First-principles data

HSE06 with spin–orbit coupling gives In0.625Ga0.375As0.9375P0.0625/Al0.875Ga0.125Sb on GaSb(001) a conduction-band edge of Al0.875Ga0.125Sb above that of In0.625Ga0.375As0.9375P0.0625 of 1.29 eV, a valence-band edge of In0.625Ga0.375As0.9375P0.0625 above that of Al0.875Ga0.125Sb of -0.0771 eV, a calculated bandgap of In0.625Ga0.375As0.9375P0.0625 of 0.180 eV and a calculated bandgap of Al0.875Ga0.125Sb of 1.39 eV.